Calculated properties

| Formula | Space group | System | Method | Result |
|---|---|---|---|---|
| ordered InP$_{0.5}$As$_{0.5}$ | P$\bar{4}$m2 | -1% (100) biaxial strain | DFT-LDA | energy relative to the unstrained cell 2.092 meV/atom; mean in-plane stress, positive in tension -1.273 GPa |
| Zn$_{4}$GeSiO$_{8}$ | I$\bar{4}$ | -1% [110] uniaxial strain | DFT (PBE) | energy relative to the unstrained cell 0.437 meV/atom; uniaxial stress, positive in tension -1.145 GPa |
| BiSbS$_{3}$ | - | two-dimensional crystal, in-plane uniaxial ε = +1.5%, ⊥ shortest lattice translation, other dimensions kept constant | DFT (PBEsol) | energy relative to the unstrained cell 1.377 meV/atom; uniaxial stress, positive in tension 1.141 N/m |
| Sn2S3Se | Ima2 | -1% biaxial strain in the (001) plane | SevenNet-0 (machine-learned potential) | energy relative to the unstrained cell 0.993 meV/atom; mean in-plane stress, positive in tension -0.639 GPa |
| SnSSe | - | sheet, -0.75% uniaxial strain in its plane, at right angles to a shortest lattice vector | CHGNet 0.3.0 (machine-learned potential) | energy relative to the unstrained cell 0.164 meV/atom; uniaxial stress, positive in tension -0.145 N/m |
| MoWSTe$_{2}$Se | Pmn2$_{1}$ | +2.4% (010) biaxial strain | MACE-MPA-0+D3(BJ) (machine-learned potential) | energy relative to the unstrained cell 12.91 meV/atom; mean in-plane stress, positive in tension 3.899 GPa |
| WSTe | - | two-dimensional crystal, biaxial in-plane strain ε = +1% | DFT (PBEsol) | energy relative to the unstrained cell 2.438 meV/atom; mean in-plane stress, positive in tension 1.409 N/m |
| NbRuO4 | Cmmm | -1% biaxial strain in the (010) plane | r2SCAN meta-GGA | energy relative to the unstrained cell 5.136 meV/atom; mean in-plane stress, positive in tension -7.045 GPa |
| ordered Sn$_{0.4}$Ge$_{0.6}$Se | C2/m | under biaxial strain of +2% in the (001) plane, other dimensions fixed | DFT (PBEsol) | energy relative to the unstrained cell 8.202 meV/atom; mean in-plane stress, positive in tension 2.797 GPa |
| C$_{2}$Si$_{3}$ | Cm | -1.2% [100] uniaxial strain | non-SCC DFTB (tight binding) | energy relative to the unstrained cell 1.776 meV/atom; uniaxial stress, positive in tension -3.054 GPa |
| alpha-ThSi2-type LaSi$_{2}$ | - | applied [110]–[001] shear of +6.75% | MACE-MPA-0 (machine-learned potential) | energy relative to the unstrained cell 15.23 meV/atom; shear stress 3.352 GPa |
| Ba2ZrSnO6 | Fm-3m | +1% biaxial strain in the (001) plane | PET-OMat-S (machine-learned potential) | energy relative to the unstrained cell 2.585 meV/atom; mean in-plane stress, positive in tension 2.735 GPa |